Simulation summary

LaAu2In (P63/mmc); HSE (remark: doubtful: it includes the strain energy of another functional's geometry); formation energy: -0.75 eV/atom
(11-20)-oriented Ir₇Rh₂ surface (P-31m, No. 162), 9.4 Å thick film; vdW-DF2 (remark: doubtful: it includes the strain energy of another functional's geometry); surface energy: 2.07 J/m2
SnNbVS₆ (P3m1, No. 156); GGA-PBEsol; density of states within about 0.4 eV of the Fermi level: 0.456 states/eV per atom; spin polarisation near the Fermi level: 40.91 %; largest spin moment on one atom: 1.062 μB
Zr3Fe (Cmcm), (100) surface, 8.1 Å film; r²SCAN; magnetic moment: 0.31 μB/atom
InAlSe₃ (R3m, No. 160); HSE06+D3(BJ) (remark: doubtful: it includes the strain energy of another functional's geometry); formation energy: -0.75 eV/atom
Ga₇PAs₄Sb₂ (Imm2, No. 44), silicon replacing arsenic (site 4 of 4), substituted fraction x = 1/8; r²SCAN; lattice constant a: 4.074 Å; lattice constant b: 4.074 Å; lattice constant c: 40.43 Å; mean distance from the doped site to its 4 nearest neighbours: 2.399 Å; change in volume per atom: -0.212 %
MgCd6Se6Te (R3m), neutral Cd vacancy (site 5 of 6), 42-atom cell, from the pure elements; TM (remark: doubtful: it includes the strain energy of another functional's geometry); formation energy: 3.35 eV
Rb₆AlSb₃ (P2₁/m, No. 11), gallium replacing aluminum, substituted fraction x = 1/4; HSE; computed widest gap near the Fermi level: 0.877 eV; computed gap between filled and empty levels: 0.877 eV
MgCd₄O₅ (I4/m, No. 87); vdW-DF-C09 (remark: doubtful: it includes the strain energy of another functional's geometry); formation energy: -1.72 eV/atom
YSc7N8 (P4/mmm), C substituting for N (site 3 of 5), 12.5% C; GGA-PBEsol (remark: doubtful); net spin moment of the cell: 0.161 μB; largest spin moment on one atom: 0.063 μB
InAl₃P₄ (Pm, No. 6), boron replacing aluminum (site 2 of 3), substituted fraction x = 1/12; HSE (remark: doubtful: it includes the strain energy of another functional's geometry); substitution energy: 1.81 eV
(100)-oriented W₄Mn surface (I4/m, No. 87), 6.9 Å thick film; r²SCAN; density of states within about 0.2 eV of the Fermi level: 0.723 states/eV per atom; spin polarisation near the Fermi level: -8.15 %; largest spin moment on one atom: 3.665 μB
IrIn₂BiO₈ (Cmmm, No. 65), neutral vacant oxygen site (next to 1 Bi, 1 In and 1 Ir), calculated in a cell of 24 atoms; HSE (remark: not the ground state; doubtful); computed widest gap near the Fermi level: 1.129 eV
Cd6S5Te (Cm); SCAN0; computed widest gap near the Fermi level: 2.273 eV; computed gap between filled and empty levels: 2.273 eV
Zr4InC2S (P-6m2), (11-20) surface, 5.0 Å film; WC; density of states within about 0.2 eV of the Fermi level: 0.681 states/eV per atom
cubic STO (Pm-3m, No. 221); HSE; lattice constant a: 3.895 Å [experimental value: a = 3.905 Å]